DFT results

| Formula | System | Method | Remark | Log10 of the rate constant of crossing the barrier in s⁻¹ (300 °C) | Log10 of the rate constant of crossing the barrier in s⁻¹ (400 °C) | Log10 of the rate constant of crossing the barrier in s⁻¹ (500 °C) |
|---|---|---|---|---|---|---|
| H-covered Ge(001)-2×1, with its top layer of Si | reaction H* + H* → H2(g) (recombinative desorption) at the two atoms of one dimer (Si-H and Si-H), 2.56 nm² cell | transition-state theory on HSE06-D3(BJ)//r2SCAN+rVV10 | r2SCAN+rVV10 missed its lab check on barriers | -8.8 | -5.5 | -3.0 |